DFT results

monoclinic CdCu2GeTeSe3 [Cm, monoclinic], electron transport
functional: r2SCAN+SOC
remark: The undoped crystal's own electrons and holes change the coefficient by 10 μV/K or more up to 10¹⁸ per cm³ at 600 K and up to 10¹⁹ at 900 K, and the second set's often at heavier doping and lower temperature too. Those values hang on the gap, and on giving electrons and holes the same relaxation time. r2SCAN usually makes a gap too narrow. HSE06 gives these bands a gap of 0.72 eV
Seebeck coefficient at 900 K (doping 1e+18 per cm³): -100 μV/K
Seebeck coefficient at 900 K (doping 1e+19 per cm³): -142 μV/K
Seebeck coefficient at 900 K (doping 1e+20 per cm³): -135 μV/K

monoclinic Al8Mo3 [C2/m, monoclinic], positive charge carriers (holes)
functional: HSE06+SOC
Seebeck coefficient at 600 K (doping 1e+18 per cm³): -152 μV/K
Seebeck coefficient at 600 K (doping 1e+19 per cm³): -48 μV/K
Seebeck coefficient at 600 K (doping 1e+20 per cm³): 241 μV/K
Seebeck coefficient at 600 K (doping 1e+21 per cm³): 116 μV/K

ZrPtAl [P-62c]
functional: PBEsol+SOC
electron phonon coupling lambda: 0.42
three lowest branches share of lambda: 21 %
superconducting temperature: 0.32 K
superconducting temperature anisotropic: 0.42 K
superconducting temperature by McMillan's formula: 0.37 K
superconducting temperature by Allen and Dynes formula: 0.38 K

monoclinic thallium metaphosphate [P2_1/c, monoclinic]
functional: r2SCAN
nearest neighbours (P–O): 1.49 Å
nearest neighbours (Tl–O): 2.86 Å